Calculated properties

HfZrO4 in Pc, point defect Ti_Hf, polar orthorhombic phase, Hf and Zr in alternate (001) planes, charge -2, spin 1, about C1 symmetry, nucleus: Zr with 7 O at 2.05 to 2.34 Å, 3.38 Å from the atom with the most spin | DFT-HSE06 (remark: hardly checked against measurements for such a metal; the isotropic part is numerically unsure by about 3 MHz; the isotropic part lacks core polarization) | zirconium-91 principal hyperfine coupling (smallest in magnitude) 1.08 MHz | A(⁹¹Zr) principal value (middle in magnitude) 1.59 MHz | ⁹¹Zr principal hyperfine coupling constant of largest magnitude 1.81 MHz